amorphous Si3N4 with 4.3 NH2 and 4.3 NH per nm², reaction N-H* + MoO2Cl2 → N-MoO2Cl* + HCl at a full inhibitor layer of 1,2-ethanedithiol (bound by ethanedithiol + NH2* → C2H5S2* + NH3; 3.4 per nm²), less one molecule per cell,, 1.16 nm² cell by r2SCAN+rVV10 (remark: an unconfirmed saddle; one patch of a glass that a learned potential made; the reference layer relaxed to a lower form; the slab has a lower form) -> shorter of the two Mo-N distances involved in the reaction at the transition state 2.06 angstrom, TS Mo···N distance, longer reacting contact 2.33 angstrom, interatomic distance between the reacting nitrogen and hydrogen atoms at the transition state 1.69 angstrom, interatomic distance between the reacting molybdenum and chlorine atoms at the transition state 3.82 angstrom, interatomic distance between the reacting hydrogen and chlorine atoms at the transition state 1.35 angstrom